AM05 predicts that a neutral Ba-on-Ga antisite in Ba2GaAl4Si3 (P-4m2) (40-atom cell) has a density of states within about 0.4 eV of the Fermi energy of 0.452 states/eV per atom.

LDA gives ZrNbTi6Si8 (P2/m, monoclinic) a density of states within about 0.4 eV of the Fermi energy of 0.623 states/eV per atom.

GGA-PBEsol gives Ta substituting for Nb (site 1 of 2) in Nb4B2SnAs (P-6m2) (1 in 16) a density of states within about 0.4 eV of the Fermi energy of 0.350 states/eV per atom.

GGA-PBEsol gives a Mn_Cr center in CrTaC2 (R-3m, rhombohedral) (x_Mn = 14.3%) a density of states within about 0.4 eV of the Fermi energy of 0.547 states/eV per atom, a spin polarisation in the vicinity of the Fermi level of 27.84 %, a total spin moment m_s of the cell of 11.15 Bohr magnetons and a max. atomic spin moment m_s of 1.932 Bohr magnetons.

rMS-RPBEl predicts that a V_Nb⁰ center (next to 4 Nb and 4 W) in Nb2WMo (F-43m, cubic) (32-atom supercell) has a density of states within about 0.4 eV of the Fermi energy of 0.736 states/eV per atom.

LDA predicts that an Al_Ti⁰ center in Ti2Cu3Al (P6_3/mmc, hexagonal) (36-atom supercell) has a density of states within about 0.4 eV of the Fermi energy of 0.932 states/eV per atom, a spin polarisation in the vicinity of the Fermi level of 14.69 %, a total spin moment m_s of the cell of 12.22 Bohr magnetons and a max. atomic spin moment m_s of 1.010 Bohr magnetons.

GGA-PBEsol predicts that rock-salt CdTe (Fm-3m) has a density of states within about 0.4 eV of the Fermi energy of 0.492 states/eV per atom.

WC predicts that a Pt_Fe center in L12 Fe3Ga (x_Pt = 16.7%) has a density of states within about 0.4 eV of the Fermi energy of 0.669 states/eV per atom, a spin polarisation in the vicinity of the Fermi level of -48.17 %, a total spin moment m_s of the cell of 12.08 Bohr magnetons and a max. atomic spin moment m_s of 2.431 Bohr magnetons.